Simulation summary

Compound & Space group & System & Method & Remark & Result \\
\hline
TaPd5Ag2 & Fmmm & - & DFT (r2SCAN) & - & DOS within ~0.4 eV of EF 0.401 states/eV per atom \\
HfCo2 & Fd-3m & neutral Co on the Hf site (CoHf), 24-site supercell & WC & - & DOS within ~0.4 eV of EF 1.347 states/eV per atom; spin polarisation of the electronic states near the Fermi level -33.46 %; total magnetization of the cell 11 μB; largest local magnetic moment (spin contribution) 1.113 μB \\
BaCu6As2 & P4/mmm & P-for-As substitution (PAs), 1 out of 8 & HSEsol & - & DOS within ~0.4 eV of EF 0.171 states/eV per atom \\
SrInBi2 & P4/mmm & neutral native Sr interstitial (Sr_i), 32-site supercell & WC & - & DOS within ~0.4 eV of EF 0.445 states/eV per atom \\
Ca2Pd3Zn & R-3m & - & DFT (LDA) & - & DOS within ~0.4 eV of EF 0.344 states/eV per atom \\
Hf4PtAu7Al4 & F-43m & far pair & vdW-DF-cx & - & DOS within ~0.4 eV of EF 0.314 states/eV per atom \\
AuSnAs & P3m1 & Pb substituting for Sn, 1 in 9 & BEEF-vdW & - & DOS within ~0.4 eV of EF 0.523 states/eV per atom \\
Sr2Pd3Au3Ga2 & C2/m & - & DFT (PBEsol) & - & DOS within ~0.4 eV of EF 0.383 states/eV per atom \\
Sc2TeS & R3m & - & LAK & doubtful: the average over energy may be far from the value at the Fermi level itself, and can even change the other way & DOS within ~0.4 eV of EF 0.368 states/eV per atom \\
WC-type MoN & P-6m2 & Br-for-N substitution (BrN), 3.7% Br doping & hybrid DFT (HSE06) & - & DOS within ~0.4 eV of EF 0.448 states/eV per atom \\
Pt2In3 & P-3m1 & Ga-for-Pt substitution (GaPt), 1 out of 12 & rMS-RPBEl & - & DOS within ~0.4 eV of EF 0.247 states/eV per atom \\
Sc2Mn3Al & R-3m & - & HSEsol & - & DOS within ~0.4 eV of EF 0.539 states/eV per atom \\
Hf3V3Nb2Co4 & I4/mmm & - & DFT (r2SCAN) & doubtful: it relaxed to a cell whose proportions differ from the given one's by over 8% & DOS within ~0.4 eV of EF 0.720 states/eV per atom; spin polarisation of the electronic states near the Fermi level 24.23 %; largest local magnetic moment (spin contribution) 1.522 μB; enthalpy of mixing ΔH_mix from the P4/mmm end members V3NbCo2 and Hf3NbCo2 -7.010 meV/atom \\
Ti4P3 & I-43d & As-for-P substitution (AsP), 1 out of 12 & r2SCAN+SOC & - & DOS within ~0.4 eV of EF 0.670 states/eV per atom \\
Hf2RhAu3 & P4mm & - & DFT (LDA) & - & DOS within ~0.4 eV of EF 0.461 states/eV per atom \\
PtNi2Cu3Al6 & I4mm & - & rVV10 & - & DOS within ~0.4 eV of EF 0.271 states/eV per atom \\
kotulskite (PdTe) & - & Ir-for-Pd substitution (IrPd), 1 out of 16 & vdW-DF-C09 & - & DOS within ~0.4 eV of EF 0.526 states/eV per atom \\
In2GaBSb4 & Pmm2 & Pb-for-In substitution (PbIn), 1 out of 8 & HISS & - & DOS within ~0.4 eV of EF 0.143 states/eV per atom \\
Zr5Ga3 & P63/mcm & Al-for-Ga substitution (AlGa), 8.33% Al doping & DFT (PBEsol) & - & DOS within ~0.4 eV of EF 0.971 states/eV per atom \\
V6MoAl & Pm-3 & - & DFT (LDA) & - & DOS within ~0.4 eV of EF 1.088 states/eV per atom \\
double perovskite Ba2LuIrO6 & - & - & DFT (r2SCAN) & - & DOS within ~0.4 eV of EF 0.297 states/eV per atom; spin polarisation of the electronic states near the Fermi level -90.06 %; largest local magnetic moment (spin contribution) 0.961 μB \\
MnFe11Pt4Pd2Ni2 & I4mm & - & DFT (r2SCAN) & - & DOS within ~0.4 eV of EF 0.632 states/eV per atom; spin polarisation of the electronic states near the Fermi level -56.73 %; largest local magnetic moment (spin contribution) 3.688 μB \\
MoCuAl2 & Cmmm & neutral Al on the Mo site (AlMo), 32-site supercell & DFT (r2SCAN) & - & DOS within ~0.4 eV of EF 0.364 states/eV per atom \\
K3HfTa2O9 & P-3m1 & Ru-for-Ta substitution (RuTa), 1 out of 6 & r2SCAN+D3(BJ)-ATM+SOC & - & DOS within ~0.4 eV of EF 0.309 states/eV per atom \\
Fe3Ge & Fm-3m & Ga-for-Ge substitution (GaGe), 1 out of 8 & DFT (LDA) & - & DOS within ~0.4 eV of EF 0.985 states/eV per atom; spin polarisation of the electronic states near the Fermi level -9.52 %; total magnetization of the cell 42.65 μB; largest local magnetic moment (spin contribution) 2.455 μB \\
NpAs2 & P4/nmm & neutral native Np interstitial (Np_i), 24-site supercell & hybrid DFT (HSE06) & - & DOS within ~0.4 eV of EF 0.318 states/eV per atom; spin polarisation of the electronic states near the Fermi level 23.31 %; largest local magnetic moment (spin contribution) 3.006 μB \\
Mo3VS6Se2 & P3m1 & neutral O in an interstitial position (O_i), 36-site supercell & rev-vdW-DF2+U & doubtful: the cells may differ in a second way, such as a distortion that only some of them made, so their differences needn't come from the stated change & DOS within ~0.4 eV of EF 0.122 states/eV per atom; spin polarisation of the electronic states near the Fermi level 1.62 %; total magnetization of the cell 3.182 μB; largest local magnetic moment (spin contribution) 1.145 μB \\
TiCuAl & I4mm & neutral Cu monovacancy (VCu), 27-site supercell & DFT (LDA) & - & DOS within ~0.4 eV of EF 0.780 states/eV per atom \\
Sr2InSn & P21/m & Ca substituting for Sr (next to 4 In and 3 Sn), 1 in 16 & SOGGA & - & DOS within ~0.4 eV of EF 0.561 states/eV per atom \\
NbPt9Zn2 & P4/mmm & neutral Pt monovacancy (VPt) (site 2 of 4), 24-site supercell & hybrid DFT (HSE06) & - & DOS within ~0.4 eV of EF 0.472 states/eV per atom \\
In7Te & Fm-3m & neutral In on the Te site (InTe), 32-site supercell & optPBE-vdW & - & DOS within ~0.4 eV of EF 0.450 states/eV per atom \\
La6PtSe5 & C2/m & Sr-for-La substitution (SrLa) (site 1 of 2), 1 out of 18 & r2SCAN+SOC & - & DOS within ~0.4 eV of EF 0.594 states/eV per atom \\